Simulation summary

1. Si4CN4 (space group P21), nonmagnetic calculation: r2SCAN formation energy -1.00 eV per atom
2. CaNiN2 (space group P4/mmm): r2SCAN formation energy -0.35 eV per atom
3. VSb3S6 (space group P21/m): r²SCAN+rVV10 formation energy -0.53 eV per atom
4. Ba6Si (space group P21/m): r2SCAN formation energy -0.18 eV per atom
5. Y2ZnNiSe5 (space group P1): r²SCAN+rVV10 formation energy -1.43 eV per atom
6. Mg2Ta2O5 (space group P-3m1): r2SCAN formation energy -2.59 eV per atom
7. MgInSi (space group P21/m): r2SCAN formation energy -0.03 eV per atom
8. ordered Sn0.7Ge0.3 (space group Imm2): r2SCAN formation energy 0.03 eV per atom
9. Mo3Fe3CH2 (space group Fd-3m): r2SCAN formation energy 0.03 eV per atom
10. SiSe (space group F222): r²SCAN+rVV10 formation energy -0.35 eV per atom
11. Mo2TcB2 (space group Cmmm): r2SCAN formation energy -0.40 eV per atom
12. NiPd4 (space group R-3m): r2SCAN formation energy -0.01 eV per atom
13. Ti2VCoZnSi (space group Cmcm): r2SCAN formation energy -0.45 eV per atom
14. Gd2Zn2O5 (space group I-42d): r2SCAN formation energy -2.65 eV per atom
15. Mn2HfV2O6 (space group Pnma): r²SCAN+U formation energy -2.50 eV per atom
16. CoAl2 (space group C2/c), nonmagnetic calculation: r2SCAN formation energy -0.34 eV per atom
17. Ba2OSe (space group P4/nmm): r²SCAN+rVV10 formation energy -2.58 eV per atom
18. KSrTiRuO6 (space group F-43m): r2SCAN formation energy -2.43 eV per atom
19. EuTiCr3As5 (space group P3m1): r2SCAN formation energy -0.72 eV per atom
20. La5YGe4 (space group Cc): r2SCAN formation energy -0.88 eV per atom
21. Ba4Be3Si20 (space group Pm-3n): r2SCAN formation energy -0.21 eV per atom
22. ordered Mg0.6Zn0.4O (space group I4/mmm): r2SCAN formation energy -2.21 eV per atom
23. BaRuF5 (space group P212121): r2SCAN formation energy -2.92 eV per atom
24. Y2CoSnO6 (space group P21/c): HSE06+D3 formation energy -2.77 eV per atom
25. BaSiBi (space group P-1): r2SCAN formation energy -0.54 eV per atom
26. InSi6 (space group Cmmm): r2SCAN formation energy 0.02 eV per atom
27. PbTiO2 (space group C2/m): r²SCAN+U+rVV10 formation energy -2.44 eV per atom
28. BiMo2O7 (space group P4/nbm): r²SCAN+rVV10 formation energy -1.86 eV per atom
29. CrMoO4 (space group I41md): HSE06 formation energy -2.07 eV per atom
30. ZrWMoO7 (space group P-1): r²SCAN+rVV10 formation energy -2.66 eV per atom
31. YAuF6 (space group P4/ncc): r2SCAN formation energy -2.81 eV per atom
32. LaMg2MnGaP4 (space group Cm): r²SCAN+rVV10 formation energy -0.87 eV per atom